compound, system, method, remark, E_def(surface) [eV], energy cost of distorting the adsorbate from its free geometry to its adsorbed geometry [eV], interaction energy between the distorted adsorbate and distorted surface [eV], nonlocal vdW term of the adsorption energy [eV]
"acetone adsorbed on Si(100)-(2×1), with one OH and one H on each dimer, and every OH on the same side of the row", 0.85 intact molecules per nm², r2SCAN+rVV10, "at best metastable, as a reacted form is lower in r2SCAN+rVV10", 0.24, 0.02, -0.98, -0.19